Simulation summary

V4PtZn (P4/mmm) by BEEF-vdW (remark: without LO-TO splitting) => highest phonon wavenumber at q = 0 (without LO–TO splitting) 301 1/cm
CaAlSbO (P63mc) by SOGGA11 (remark: without LO-TO splitting) => highest phonon wavenumber at q = 0 (without LO–TO splitting) 769 1/cm
Y3AsTe2 (P-3m1), biaxial ε∥ = +1.5%, (0001) plane by PBEsol (remark: without LO-TO splitting) => highest phonon wavenumber at q = 0 (without LO–TO splitting) 207 1/cm
MgRhNiIn (F-43m) by MACE-MPA-0 (machine-learned potential) (remark: without LO-TO splitting) => highest phonon wavenumber at q = 0 (without LO–TO splitting) 256 1/cm
NaCdP (P63/mmc) by PBEsol (remark: without LO-TO splitting) => highest phonon wavenumber at q = 0 (without LO–TO splitting) 287 1/cm
CsH2N (Cm), biaxial ε∥ = +1%, (100) plane by r2SCAN (remark: without LO-TO splitting) => highest phonon wavenumber at q = 0 (without LO–TO splitting) 3436 1/cm
Ca2CoPtN (P4/mmm) by PBEsol (remark: without LO-TO splitting) => highest phonon wavenumber at q = 0 (without LO–TO splitting) 918 1/cm
BeGaAlTe4 (I-4), biaxial ε∥ = -0.8%, (001) plane by r2SCAN (remark: without LO-TO splitting) => highest phonon wavenumber at q = 0 (without LO–TO splitting) 451 1/cm